First-principles data

LiRuIn2 (space group No. 225), (110)-plane biaxial strain: +1.5% / SevenNet-0 (machine-learned potential) / lowest zone-centre optic mode frequency (negative when imaginary): 76.00 1/cm
LaTa3O9 (space group No. 12), [010] axis strained uniaxially by +2% / rev-vdW-DF2 / directionally averaged hole effective mass (harmonic mean): 1.585 m₀
Hg3ZnCdSeTe4 (space group No. 8) / Stillinger-Weber (force field) / atomic volume: 31.4 Å^3/atom
GaBi (space group No. 166) / DFT (PBE) / mass density: 8.601 g/cm^3 / mean nearest-neighbor separation: 3.273 Å / unit-cell parameter a: 3.463 Å / unit-cell edge length c: 15.54 Å / smallest separation between any bismuth atom and another atom: 3.273 Å
Be (space group No. 194) / DFT (PBEsol) / N(E) within ~0.2 eV of EF: 0.058 states/eV per atom / direction-averaged ωp: 5.703 eV / unscreened plasma energy in the basal plane: 6.111 eV / unscreened plasma frequency along c: 4.785 eV / ρ × λ (directional average): 19.14 10⁻¹⁶ Ω m² / in-plane ρλ product: 17.05 10⁻¹⁶ Ω m²
In3Ga2AlN6 (space group No. 8), +3.6% shear deformation between [001] and [010] / DFT (PBE) / strain-induced change in total energy: 3.735 meV per atom / shear stress: 2.439 GPa
InGa2AlO6 (space group Cm) / DFT (PBEsol) / average electron effective mass: 0.24 m₀
VW2Ge3Si3 (space group Cm) / PET-MAD-S 1.6 (machine-learned potential) / formation energy from the elements: -0.12 eV/atom
RuIrGeSi (space group P4mm), +0.5% biaxial strain in the (001) plane / optB88-vdW / atomic volume: 14.2 Å^3/atom
α-quartz GeO2 (space group P3121) / DFT (PBEsol) (remark: doubtful) / mean nearest-neighbor separation: 1.752 Å / smallest separation between any germanium atom and another atom: 1.752 Å
cubic Na3SbS4, +2% uniaxial deformation along [111], cell otherwise fixed / MACE-MPA-0+D3(BJ) (machine-learned potential) / strain-induced change in total energy: 0.900 meV per atom / σ (uniaxial, tension positive): 0.594 GPa
TaSbSe5 (space group No. 65), at 20 GPa / PET-MAD-S 1.6 (machine-learned potential) / atomic volume: 24.4 Å^3/atom
TaVNb2O10 (space group Cm), at 2.5 GPa / vdW-DF-cx (remark: doubtful: the cells may differ in a second way, such as a distortion that only some of them made, so their differences needn't come from the stated change) / directionally averaged hole effective mass (harmonic mean): 2.294 m₀
InCu2GaO4 (space group No. 164) / DFT (PBEsol) / average electron effective mass: 0.46 m₀
Sn2GeSiO8 (space group No. 35), under biaxial strain of +3% in the (010) plane, other dimensions fixed / HSE03 / calculated VBM–CBM gap: 1.97 eV
V2H (space group No. 21) / PET-MAD-S 1.6 (machine-learned potential) / compression modulus: 171 GPa; vs measured: VH0.5 (alloy): bulk modulus 193.5 GPa (298 K, DAC XRD compression)